WNbS₂Te₂ [#156]; DFT (PBE) (remark: doubtful); N(E) within ~0.4 eV of EF: 0.462 states/eV per atom
Ag₂Na₂TeSe [#129], 2/2 superlattice; MS2; conduction-band effective mass: 0.09 m_0
CdMgCs₂Br₆ [#164], 1/1 superlattice; DFT (PBEsol) (remark: doubtful); reciprocal of the direction-averaged inverse hole effective mass: 1.289 m_0
InSe, ultrathin sheet, double layer, interlayer rotation 180°, Se–Se eclipsed across the interface; PBE+D3; bilayer binding energy: 0.179 J/m²
Ga₂PSb [#160]; DFT (PBE); unit cell dimension a: 4.146 Å; lattice parameter c: 20.39 Å; crystal density: 4.796 g cm⁻³; average distance from each atom to its closest neighbor: 2.465 Å; average distance d_avg from Ga to the 4 nearest atoms: 2.545 Å
W₂NbTaGe₂Si₆ [#6], 1/1 superlattice; DFT (r2SCAN); heat of formation: -0.3 eV atom⁻¹
NbZrCaBaO₆ [#8], 1/1 superlattice; MACE-MPA-0 (machine-learned potential); max. Γ phonon freq. (computed cell): 660.2 cm-1
Mg3Sb2As4 [P-43m]; DFT (r2SCAN); N(E) within ~0.4 eV of EF: 0.241 states/eV per atom